Computed values

At the LC-ωPBE level, HfSn$_2$O$_6$ [No. 162] (-1.2% uniaxial strain along [0001]) shows a calculated E$_{gap}$ of 10.61 eV.

According to EAM (force field), Ag$_5$Cu$_3$ [No. 123] (+1.5% uniaxial strain along [110]) has a strain energy per atom of 0.524 meV/atom and a uniaxial stress σ (positive in tension) of 0.768 GPa.

According to HSE06, ordered In$_{0.75}$Al$_{0.25}$As$_{0.75}$Sb$_{0.25}$ [No. 25] (at 2 GPa) (remark: without LO-TO splitting) has an ω$_{max}$(Γ) of 353 cm-1.

According to r²SCAN, Ba$_2$Ag$_2$SeTeCl$_2$ [No. 99] has an atomic volume of 28.1 A^3/atom.

In the lab, Fe (γ (fcc)) shows an ordered moment of 0.7 μB (for Fe, precipitates in fcc copper, 1.5-4.6 K, neutron diffraction). At the WC level, A15 iron shows a density of states within about 0.2 eV of the Fermi energy of 1.189 states/eV per atom, a spin polarization P close to the Fermi level of -5.13 % and a highest spin moment of any atom of 2.306 μ_B.

According to PBEsol, AgBO$_2$ (silver metaborate) [No. 122] has an E$_{form}$ of -1.44 eV per atom.

According to PET-OMAD-S (machine-learned potential), HfZr2Pt3In3 [Amm2] has a frequency of the lowest Γ-point optical mode (negative values denote imaginary frequencies) of 69.67 cm-1.

According to SevenNet-0 (machine-learned potential), MgCdSn2P2As2 [P1] has an E$_{form}$ of -0.23 eV per atom.

According to MACE-MPA-0 (machine-learned potential), PtGe$_2$ (platinum digermanide) [No. 225] (on the lattice of PtSn2) has a frequency of the lowest Γ-point optical mode (negative values denote imaginary frequencies) of 76.63 cm-1.

At the PET-OMat-S (machine-learned potential) level, Ta$_3$Mn [No. 65] (on the lattice of W3Mn) (remark: without LO-TO splitting) shows an ω$_{max}$(Γ) of 284 cm-1.

According to PBEsol, ZrRu$_2$In [No. 225] (remark: without LO-TO splitting) has an ω$_{max}$(Γ) of 189 cm-1.

At the HSE06+D3(BJ) level, SnHf$_2$S$_2$Se$_4$ [No. 5] shows a frequency of the lowest Γ-point optical mode (negative values denote imaginary frequencies) of 45.03 cm-1.

According to DSH, LiC$_2$N$_3$ [No. 63] has a calculated E$_{gap}$ of 7.30 eV.

According to r²SCAN, CaCd$_3$Ru$_2$Zn$_6$ [No. 160] has a density of states within about 0.4 eV of the Fermi energy of 0.392 states/eV per atom, a maximum zone-centre phonon frequency ω$_{max}$ of the modelled cell of 270.6 cm-1 and an alloy formation enthalpy from the R$\bar{3}$m parent compounds Ca$_2$RuZn$_3$ and Cd$_2$RuZn$_3$ of -21.39 meV/atom.

According to r²SCAN, SrPt3P [I4mm] has an atomic volume of 18.3 A^3/atom.

At the MACE-MPA-0 (machine-learned potential) level, MgSc$_2$Se [No. 166] shows a polycrystalline shear modulus in the Voigt-Reuss-Hill approximation of 26.30 GPa, an aggregate Young's modulus Y (VRH) of 67.58 GPa, a c$_{11}$ of 84.08 GPa, a c$_{12}$ of 25.01 GPa, a c$_{13}$ of 40.11 GPa and a c$_{33}$ of 98.60 GPa.

According to PBEsol, RuCu$_3$ [No. 65] has an atomic volume of 12.0 A^3/atom.

According to MACE-MPA-0 (machine-learned potential), SrSi$_4$O$_9$ [No. 5] has an E$_{form}$ of -2.97 eV per atom.

According to PBEsol, FrRb2Ag3Sb2 [R-3m] has a m$_h$* (harmonic average over directions) of 0.574 mₑ, a polycrystalline shear modulus in the Voigt-Reuss-Hill approximation of 10.26 GPa, an aggregate Young's modulus Y (VRH) of 26.28 GPa, a c$_{11}$ of 32.51 GPa and a c$_{12}$ of 12.15 GPa.

According to PET-OMat-S (machine-learned potential), ordered Ta$_{1.25}$Nb$_{0.75}$Pt [No. 107] has a polycrystalline transverse sound velocity of 1.979 km s⁻¹ and a Debye temperature derived from elastic moduli of 255.7 K.

According to PBEsol, ScPd$_2$Ga [No. 123] has an E$_{form}$ of -0.79 eV per atom.

At the vdW-DF3-opt1 level, 1T-hafnium diselenide [No. 164] (+0.8% uniaxial strain along [1-100]) shows a frequency of the lowest Γ-point optical mode (negative values denote imaginary frequencies) of 94.12 cm-1.

According to PBEsol, K2MgH3F [Immm] (+2% biaxial strain in the (001) plane, other dimensions held) has a low-frequency dielectric constant of 8.3.

According to PBEsol, In3Al3P5Sb [P3m1] has a c$_{33}$ of 131.7 GPa, a c$_{44}$ of 27.11 GPa, a Poisson's ratio (Hill) of 0.303, a theoretical Vickers hardness (H$_v$, empirical model) of 4.570 GPa, a v$_L$ (polycrystal) of 5.155 km s⁻¹ and a polycrystalline transverse sound velocity of 2.738 km s⁻¹.